{"formula": "tetragonal PdCuAsO", "sg": "P4/nmm, tetragonal", "case": "T/K = 300", "xc": "r2SCAN meta-GGA", "third-order force as a percentage of the second-order force for classical thermal displacements": 24, "percentage contribution of four-phonon processes to the scattering of heat-carrying phonons": 17, "off-diagonal contribution to lattice thermal conductivity in percent": 5}
{"formula": "FeGa2Se4", "sg": "P-42m", "case": "at 600 K", "xc": "r2SCAN meta-GGA", "third-order force as a percentage of the second-order force for classical thermal displacements": 26, "percentage contribution of four-phonon processes to the scattering of heat-carrying phonons": 16, "off-diagonal contribution to lattice thermal conductivity in percent": 2}
{"formula": "orthorhombic MgGaMoO4", "sg": "Imma, orthorhombic", "case": "T/K = 300", "xc": "r2SCAN+U", "third-order force as a percentage of the second-order force for classical thermal displacements": 16, "percentage contribution of four-phonon processes to the scattering of heat-carrying phonons": 3, "off-diagonal contribution to lattice thermal conductivity in percent": 1}
{"formula": "cubic ZnSi64", "sg": "P-43m, cubic", "case": "T/K = 600", "xc": "r2SCAN meta-GGA", "third-order force as a percentage of the second-order force for classical thermal displacements": 21, "percentage contribution of four-phonon processes to the scattering of heat-carrying phonons": 12}
{"formula": "orthorhombic Sr2ScAlO5", "sg": "Ima2, orthorhombic", "case": "T/K = 300", "xc": "r2SCAN meta-GGA", "third-order force as a percentage of the second-order force for classical thermal displacements": 15, "percentage contribution of four-phonon processes to the scattering of heat-carrying phonons": 14, "off-diagonal contribution to lattice thermal conductivity in percent": 22}
{"formula": "Ca5Bi3F", "sg": "I4/mcm", "case": "at 300 K", "xc": "r2SCAN+rVV10", "third-order force as a percentage of the second-order force for classical thermal displacements": 19, "percentage contribution of four-phonon processes to the scattering of heat-carrying phonons": 10, "off-diagonal contribution to lattice thermal conductivity in percent": 15}
{"formula": "monoclinic Ca2Sn3O8", "sg": "C2/m, monoclinic", "case": "T/K = 300", "xc": "r2SCAN meta-GGA", "third-order force as a percentage of the second-order force for classical thermal displacements": 15, "percentage contribution of four-phonon processes to the scattering of heat-carrying phonons": 3, "off-diagonal contribution to lattice thermal conductivity in percent": 3}
{"formula": "cubic MnV4Se8", "sg": "F-43m, cubic", "case": "T/K = 300", "xc": "r2SCAN meta-GGA", "third-order force as a percentage of the second-order force for classical thermal displacements": 17, "percentage contribution of four-phonon processes to the scattering of heat-carrying phonons": 3, "off-diagonal contribution to lattice thermal conductivity in percent": 2}
{"formula": "BeGeSb2", "sg": "I-42d", "case": "at 600 K", "xc": "r2SCAN+rVV10", "third-order force as a percentage of the second-order force for classical thermal displacements": 23, "percentage contribution of four-phonon processes to the scattering of heat-carrying phonons": 20, "off-diagonal contribution to lattice thermal conductivity in percent": 1}
{"formula": "tetragonal Ba2Ca2Sb2O", "sg": "I4/mmm, tetragonal", "case": "T/K = 300", "xc": "r2SCAN+rVV10", "third-order force as a percentage of the second-order force for classical thermal displacements": 16, "percentage contribution of four-phonon processes to the scattering of heat-carrying phonons": 13, "off-diagonal contribution to lattice thermal conductivity in percent": 3}
{"formula": "MnOF", "sg": "P41212", "case": "at 600 K", "xc": "r2SCAN+U", "third-order force as a percentage of the second-order force for classical thermal displacements": 22, "percentage contribution of four-phonon processes to the scattering of heat-carrying phonons": 17, "off-diagonal contribution to lattice thermal conductivity in percent": 13}
{"formula": "monoclinic Ba2CaP2", "sg": "P21/c, monoclinic", "case": "T/K = 600", "xc": "r2SCAN+rVV10", "third-order force as a percentage of the second-order force for classical thermal displacements": 26, "percentage contribution of four-phonon processes to the scattering of heat-carrying phonons": 14, "off-diagonal contribution to lattice thermal conductivity in percent": 36}
{"formula": "Nb2Ru3Ge2", "sg": "R3m", "case": "at 300 K", "xc": "r2SCAN meta-GGA", "third-order force as a percentage of the second-order force for classical thermal displacements": 12, "percentage contribution of four-phonon processes to the scattering of heat-carrying phonons": 5, "off-diagonal contribution to lattice thermal conductivity in percent": 1}
{"formula": "monoclinic Nd2CoPtO6", "sg": "P21/c, monoclinic", "case": "T/K = 600", "xc": "r2SCAN+U", "third-order force as a percentage of the second-order force for classical thermal displacements": 23, "percentage contribution of four-phonon processes to the scattering of heat-carrying phonons": 9, "off-diagonal contribution to lattice thermal conductivity in percent": 18}
{"formula": "tetragonal ScZr3Sb2", "sg": "I4mm, tetragonal", "case": "T/K = 600", "xc": "r2SCAN meta-GGA", "third-order force as a percentage of the second-order force for classical thermal displacements": 19, "percentage contribution of four-phonon processes to the scattering of heat-carrying phonons": 10, "off-diagonal contribution to lattice thermal conductivity in percent": 4}
{"formula": "Ba2BiCmO6", "sg": "P21/c", "case": "at 300 K", "xc": "r2SCAN meta-GGA", "third-order force as a percentage of the second-order force for classical thermal displacements": 17, "percentage contribution of four-phonon processes to the scattering of heat-carrying phonons": 19, "off-diagonal contribution to lattice thermal conductivity in percent": 24}